Simulation summary

Q: What does TASK give for a missing As atom near the interface of Al2O3 on In0.5Ga0.5As(001) terminated by cations (at 2.0 Å into In0.5Ga0.5As off interface 1, the cation-terminated In0.5Ga0.5As (001) upper face bordering Al2O3, with bonds to 2 Ga and 2 In) (remark: one site in one model; includes a wider rearrangement of the stack; the same calculation in HSE06 missed its lab check)?
A: The +1/-1 CTL relative to the In0.5Ga0.5As VBM is 0.53 eV.